{"compound": "Ag2NiV2Te6 (silver nickel vanadium telluride)", "space_group": "#2", "method": "r²SCAN+rVV10", "N(E_F) with SOC [per eV per atom]": 0.25}
{"compound": "LaAuGe3 (lanthanum gold germanide)", "space_group": "#63", "method": "r²SCAN", "N(E_F) with SOC [per eV per atom]": 0.37}
{"compound": "Pd2Pt4Cu3 intermetallic", "space_group": "#156", "method": "r²SCAN", "N(E_F) with SOC [per eV per atom]": 0.88}
{"compound": "VRuIr2 intermetallic", "space_group": "#123", "method": "r²SCAN", "N(E_F) with SOC [per eV per atom]": 0.67, "atomization energy per atom with SOC [eV/atom]": 6.31}
{"compound": "LaPt2GeSi", "space_group": "P4/nmm", "method": "r²SCAN", "N(E_F) with SOC [per eV per atom]": 0.51}
{"compound": "Mn2I3Br3", "space_group": "#6", "method": "r²SCAN+U+rVV10", "N(E_F) with SOC [per eV per atom]": 0.39}
{"compound": "CoPt4Zn intermetallic", "space_group": "#123", "method": "r²SCAN", "N(E_F) with SOC [per eV per atom]": 0.61, "atomization energy per atom with SOC [eV/atom]": 4.71}
{"compound": "FePtO4 (iron platinum oxide)", "space_group": "#65", "method": "r²SCAN+U", "N(E_F) with SOC [per eV per atom]": 0.43}
{"compound": "ScNi4Pt intermetallic", "space_group": "#216", "method": "r²SCAN", "N(E_F) with SOC [per eV per atom]": 0.97, "atomization energy per atom with SOC [eV/atom]": 5.00}
{"compound": "MoIrPt2 intermetallic", "space_group": "#25", "method": "r²SCAN", "N(E_F) with SOC [per eV per atom]": 0.74}
{"compound": "TaVTe3", "space_group": "C2/m", "method": "r²SCAN+rVV10", "N(E_F) with SOC [per eV per atom]": 0.16}
{"compound": "Y4Pt2O (yttrium platinum oxide)", "space_group": "#11", "method": "r²SCAN", "N(E_F) with SOC [per eV per atom]": 0.76, "atomization energy per atom with SOC [eV/atom]": 5.87}
{"compound": "Ni3Sn intermetallic", "space_group": "#59", "method": "r²SCAN", "N(E_F) with SOC [per eV per atom]": 0.57}
{"compound": "Hf3Pd4P3", "space_group": "Pnma", "method": "r²SCAN", "N(E_F) with SOC [per eV per atom]": 0.44}
{"compound": "Sc2Pt2Ag intermetallic", "space_group": "#127", "method": "r²SCAN", "N(E_F) with SOC [per eV per atom]": 0.67}
{"compound": "Sc8SiAs3Te4", "space_group": "R-3m", "method": "r²SCAN", "N(E_F) with SOC [per eV per atom]": 0.42}